With PBEsol, we obtain for Ca2HgNP [P4/mmm, tetragonal] a softest optical mode frequency at q = 0 (negative if unstable) of -26.65 cm-1.
With r2SCAN, we obtain for Sc2GaAl2N5 [I-4m2, tetragonal] (remark: without LO-TO splitting) a maximum zone-center phonon frequency (no LO-TO splitting) of 770 cm-1.
With PBEsol, we obtain for Hf4AlC2As [P-6m2, hexagonal] (at the lattice parameters of Hf4SnC2As) a bulk resistivity at room temperature of 27 μΩ·cm.
With WC, we obtain for Sc4As3S [Cmmm, orthorhombic] (remark: doubtful: it includes the strain energy of another functional's geometry) a formation energy from the elements of -1.6 eV atom⁻¹.
With MACE-MPA-0+D3(BJ) (machine-learned potential), we obtain for AlAsSiS [P3m1, trigonal] an elastic stiffness c44 of 7.85 GPa and a Poisson's ratio (Voigt–Reuss–Hill average) of 0.287.
With PBEsol, we obtain for copper tantalum selenide (Cu3TaSe4) [P-43m, cubic] an incompressibility of 77 GPa.
In experiments on TeO2 (P41212), the formation enthalpy is -77.75 kcal/mol (298 K). Calculations on paratellurite (tellurium dioxide) with r2SCAN yield a formation energy from the elements of -1.1 eV atom⁻¹.
Calculations on Zr4TiGa [P4/mmm, tetragonal] with HISS yield an atomic volume of 21 A^3/atom.
Calculations on MgAg2SbS4 [I-42m, tetragonal] with r2SCAN yield an atomic volume of 25 A^3/atom.
With PBEsol, we obtain for ordered Ba0.25Ca0.75Te [Pm-3m, cubic] an electron effective mass m* of 0.34 mₑ.
Calculations on LiHg2TlSe2S2 [C2, monoclinic] with PET-MAD-S 1.6 (machine-learned potential) yield a transverse acoustic velocity vT in polycrystalline form of 1.490 km/s and an elastic Debye temperature θD of 166.6 K.
Calculations on ZnCdOS [Cc, monoclinic] with DSH yield a calculated E_gap of 2.3 eV.
Calculations on Sn4Si3GeSe12 [P1, triclinic] with rVV10 yield an electron effective mass m* of 0.91 mₑ.
With LDA, we obtain for TiCu5Sb [P4/mmm, tetragonal] a formation energy from the elements of 0.1 eV atom⁻¹.
Calculations on RuTe5 [Cmmm, orthorhombic] (at 1.5 gigapascals) with r2SCAN-L yield a DOS within ~0.2 eV of EF of 0.638 states/eV per atom.
Calculations on KMgP [P4/nmm, tetragonal] with r2SCAN yield a calculated E_gap of 2.3 eV.
With MACE-MPA-0 (machine-learned potential), we obtain for Nb2PtSi2 [Immm, orthorhombic] a softest optical mode frequency at q = 0 (negative if unstable) of 98.75 cm-1.
Calculations on LiSb3O4Cl2 [Amm2, orthorhombic] with LDA (remark: doubtful: it includes the strain energy of another functional's geometry) yield a formation energy from the elements of -1.6 eV atom⁻¹.
Calculations on Pt3Pd [Pm-3m, cubic] with r2SCAN yield a softest optical mode frequency at q = 0 (negative if unstable) of 121.5 cm-1, an electron-phonon coupling strength λ of 0.524 and an electron mean free path (EMFP) at 300 K of 5.813 nm.
Calculations on MgScAuPt [P4mm, tetragonal] with PBEsol yield a softest optical mode frequency at q = 0 (negative if unstable) of 72.30 cm-1, an e-ph resistivity at 300 K (I ∥ ab) of 14.90 μΩ·cm, a ρc (phonon-limited, 300 K) of 15.11 μΩ·cm, an electron-phonon coupling strength λ of 0.497 and an electron mean free path (EMFP) at 300 K of 7.142 nm.
With HSE06, we obtain for Y3Au2In [P4/mmm, tetragonal] an atomic volume of 24 A^3/atom.
With PET-OMat-S (machine-learned potential), we obtain for Cu2Ag [Fd-3m, cubic] an incompressibility of 114 GPa.
With r2SCAN+SOC, we obtain for PtIr2Cu3 [P-6m2, hexagonal] ((0001)-plane biaxial strain: +0.75%) a DOS within ~0.2 eV of EF of 0.973 states/eV per atom, a strain energy Es of 2.463 meV per atom and a mean in-plane stress (negative in compression) of 3.546 GPa.
Calculations on Cd3HgSTe3 [Pm, monoclinic] with DD-r2SCANH+SOC yield a calculated E_gap of 0.9 eV.